First-principles data

Within r2SCAN + transition-state theory with a kT/h prefactor, a Si dangling bond (backed by two C and one O) near the interface of SiO2 on 3C-SiC(001) (0.8 Å into the 3C-SiC from interface 1, total charge +1, reaction: Si-H + H in a bond of the channel → bare Si + H2) (remark: one path at one site in one model; the bonds that change differ from those named; more than one step, with one saddle converged; the same calculation in HSE06 missed its lab check) is found to have a decadic logarithm of the forward rate constant in 1/s, corrected for zero-point energy, at 125 °C of -3.3, a decadic logarithm of the forward rate constant in 1/s, corrected for zero-point energy, at 400 °C of 3.5, a common logarithm of the zero-point-corrected back-reaction rate in s⁻¹ at 125 °C of -4.9 and a common logarithm of the zero-point-corrected back-reaction rate in s⁻¹ at 400 °C of 2.6. Within HISS + transition-state theory with a kT/h prefactor, an As dangling bond backed by two Ga and one As, near the Al2O3/As-terminated GaAs(001) interface (1.6 Å into the GaAs from interface 2, the lower As-terminated (001) face of GaAs against Al2O3, total charge 0, reaction: As-H → H in one of that atom's back bonds) (remark: one path at one site in one model; the bonds that change differ from those named; the reactants have a lower arrangement; not checked against measurements) is found to have a decadic logarithm of the forward rate constant in 1/s, corrected for zero-point energy, at 125 °C of 4.1 and a decadic logarithm of the forward rate constant in 1/s, corrected for zero-point energy, at 400 °C of 7.9. Within RPBE + transition-state theory with a kT/h prefactor, an N dangling bond (backed by two Ga and one Al) near the interface of Si3N4 on the polar faces of Al0.25Ga0.75N (0.9 Å into the Al0.25Ga0.75N from interface 2, the N face, (000-1), of Al0.25Ga0.75N against Si3N4, total charge 0, reaction: N-H + H′2 → N-H′ + HH′) (remark: one path at one site in one model; not checked against measurements) is found to have a decadic logarithm of the forward rate constant in 1/s, corrected for zero-point energy, at 125 °C of -12.0, a decadic logarithm of the forward rate constant in 1/s, corrected for zero-point energy, at 400 °C of -1.6, a common logarithm of the zero-point-corrected back-reaction rate in s⁻¹ at 125 °C of -12.0 and a common logarithm of the zero-point-corrected back-reaction rate in s⁻¹ at 400 °C of -1.6.